DFT results

Formula, Space group, Case, Theory, Remark, Surface energy [J/m²]
(111)-oriented tetragonal TiNiPd2 surface, P4/mmm, spin-paired calculation, r2SCAN meta-GGA, -, 1.82
(111)-oriented monoclinic ordered CdSb0.5As0.5 surface, P21/c, -, r2SCAN+rVV10, -, 0.56
(11-23)-oriented hexagonal ZnSnS2 surface, P63mc, -, r2SCAN meta-GGA, may be polar, 0.36
(100)-oriented tetragonal Tl2MgSnTe4 surface, I-42m, -, r2SCAN+rVV10, -, 0.31
(103)-oriented orthorhombic Sn3SbTe2 surface, Immm, -, r2SCAN+rVV10, -, 0.39
(100)-oriented triclinic Rb4TlZr7Ti4Nb7O42 surface, P1, -, r2SCAN meta-GGA, -, 0.28
(221)-oriented cubic Re3Ni surface, Pm-3m, spin-paired calculation, r2SCAN meta-GGA, -, 3.07
(01-18)-oriented rhombohedral Ti3Cr4C7 surface, R-3m, spin-paired calculation, DFT (PBEsol), -, 2.74
(2-21)-oriented triclinic Sc3ZnAl7Ge surface, P-1, -, r2SCAN meta-GGA, -, 1.23
(101)-oriented tetragonal LiAgAl2S4 surface, I-4, -, r2SCAN+rVV10, -, 0.73
(100)-oriented tetragonal Ba4PdSb2 surface, I-42d, -, r2SCAN+rVV10, may be polar, 0.73
(100)-oriented orthorhombic lanthanum indium oxide surface, Pnma, -, r2SCAN meta-GGA, -, 1.16
(100)-oriented monoclinic Cs5RbIn2Bi2As2 surface, Cm, -, r2SCAN+rVV10, may be polar, 0.30
GaCr5Se8, C2/m, (20-1) surface, r2SCAN meta-GGA, may be polar, 0.32
(310)-oriented zinc orthosilicate phase III surface, -, -, r2SCAN meta-GGA, -, 0.91
(001)-oriented orthorhombic ordered HgAs1.5P0.5 surface, P212121, -, r2SCAN meta-GGA, -, 0.31